Computed values

Pb2BiNbO6 (Amm2); GGA-PBEsol; average electron effective mass: 0.55 m_0
Sn<sub>4</sub>S<sub>5</sub>Se<sub>3</sub> (Cm), +3% [010] uniaxial strain; PBE+D3(BJ); average electron effective mass: 0.34 m_0